DFT results

Calculations on InGaS2Se in Cmc21 (-2.25% uniaxial strain along [010], other dimensions held) with rVV10 (remark: without LO-TO splitting) yield an ω_max(Γ) of 356 1/cm.
Calculations on CdGa₂Te₂Se₂ in C2, monoclinic with PBEsol (remark: without LO-TO splitting) yield an ω_max(Γ) of 234 1/cm.
Calculations on Rh₃Ga in Pm3̄m, cubic with vdW-DF2 (remark: without LO-TO splitting) yield an ω_max(Γ) of 188 1/cm.
Calculations on magnesium cyanamide in Pnma, orthorhombic with PBEsol (remark: without LO-TO splitting) yield an ω_max(Γ) of 2137 1/cm.
Calculations on xenon difluoride in I4/mmm, tetragonal (under 4 GPa pressure) with vdW-DF3-opt1 (remark: without LO-TO splitting) yield an ω_max(Γ) of 485 1/cm.
With PBEsol, we obtain for TeS in P1, triclinic ((001)-plane biaxial strain: -1%) (remark: without LO-TO splitting) an ω_max(Γ) of 383 1/cm.
Calculations on Al3Ni2 in Immm (-2% biaxial strain in the (100) plane) with PET-MAD-S 1.6 (machine-learned potential) (remark: without LO-TO splitting) yield an ω_max(Γ) of 396 1/cm.
With r2SCAN, we obtain for TaPd₂ in Immm, orthorhombic ((100) plane strained biaxially by -2.25%, remaining dimensions unchanged) (remark: without LO-TO splitting) an ω_max(Γ) of 230 1/cm.
Calculations on ordered Mg₀.₆Zn₀.₄O in R3̄m, rhombohedral with r2SCAN (remark: without LO-TO splitting) yield an ω_max(Γ) of 670 1/cm.
With LDA, we obtain for Cs2PbCl2Br2 in I4/mmm (remark: without LO-TO splitting) an ω_max(Γ) of 221 1/cm.
Calculations on MgBiS2I in C2/m with PET-OMat-S (machine-learned potential) (remark: without LO-TO splitting) yield an ω_max(Γ) of 297 1/cm.
With r2SCAN, we obtain for Al3N2Sb in P3m1 (remark: without LO-TO splitting) an ω_max(Γ) of 756 1/cm.
With r2SCAN, we obtain for Co₃Al₂Ge₂ in Immm, orthorhombic ((100)-plane biaxial strain: -1%) (remark: without LO-TO splitting) an ω_max(Γ) of 406 1/cm.
Calculations on PtAl₅ in P3̄m1, trigonal with HSE06 (remark: without LO-TO splitting) yield an ω_max(Γ) of 366 1/cm.
Calculations on Ga₂AlBSb₄ in P3m1, trigonal ((0001)-plane biaxial strain: -2%) with r2SCAN (remark: without LO-TO splitting) yield an ω_max(Γ) of 535 1/cm.
Calculations on MgIn₂SnN₄ in I4̄2m, tetragonal (with the lattice vectors of MgGa₂SnN₄) with HSE06 (remark: without LO-TO splitting) yield an ω_max(Γ) of 773 1/cm.
With MACE-MPA-0 (machine-learned potential), we obtain for Nb2GaC in R3m (remark: without LO-TO splitting) an ω_max(Γ) of 472 1/cm.
With HSE06, we obtain for ordered Ba₀.₈Ca₀.₂Te in I4/mmm, tetragonal ((110)-plane biaxial strain: +2.4%) (remark: without LO-TO splitting) an ω_max(Γ) of 150 1/cm.
With PBEsol, we obtain for Ti₅Ga in Cmmm, orthorhombic (+1% axial strain in the [001] direction) (remark: without LO-TO splitting) an ω_max(Γ) of 257 1/cm.
With r2SCAN, we obtain for BaHSI in P6₃mc, hexagonal (remark: without LO-TO splitting) an ω_max(Γ) of 2693 1/cm.
With r2SCAN, we obtain for AgIn₂AsTe₂ in I4̄m2, tetragonal (remark: without LO-TO splitting) an ω_max(Γ) of 204 1/cm.
With PBEsol, we obtain for NaCaBi in F4̄3m, cubic (remark: without LO-TO splitting) an ω_max(Γ) of 164 1/cm.
With PET-OMAD-S (machine-learned potential), we obtain for HfNb₂Mo in P4/mmm, tetragonal (+1.5% [001]/[100] shear strain) (remark: without LO-TO splitting) an ω_max(Γ) of 212 1/cm.
Calculations on Ba₅P₄ in Cmce, orthorhombic ((001)-plane biaxial strain: -1.5%) with PBEsol (remark: without LO-TO splitting) yield an ω_max(Γ) of 373 1/cm.
With PBEsol, we obtain for HfPtGa in P6̄m2, hexagonal (remark: without LO-TO splitting) an ω_max(Γ) of 234 1/cm.
With PBEsol, we obtain for YPd₂Ag₄ in I4/mmm, tetragonal (remark: without LO-TO splitting) an ω_max(Γ) of 239 1/cm.
With SevenNet-0 (machine-learned potential), we obtain for A15 Ti₃Hg in Pm3̄n, cubic (remark: without LO-TO splitting) an ω_max(Γ) of 231 1/cm.
Calculations on Sr₂MgAu in R3m, rhombohedral with PBEsol (remark: without LO-TO splitting) yield an ω_max(Γ) of 261 1/cm.
Calculations on Pd₅Ag₃ in Cmmm, orthorhombic with PET-OMat-S (machine-learned potential) (remark: without LO-TO splitting) yield an ω_max(Γ) of 191 1/cm.
Calculations on Au2P2TeSe3 in P1 with r2SCAN+D3(BJ) (remark: without LO-TO splitting) yield an ω_max(Γ) of 483 1/cm.
Calculations on BaIrGe in P4/nmm, tetragonal ((001)-plane biaxial strain: -1.5%) with PBEsol (remark: without LO-TO splitting) yield an ω_max(Γ) of 246 1/cm.
With PBEsol, we obtain for Zr₂Ga in I4/mcm, tetragonal (remark: without LO-TO splitting) an ω_max(Γ) of 236 1/cm.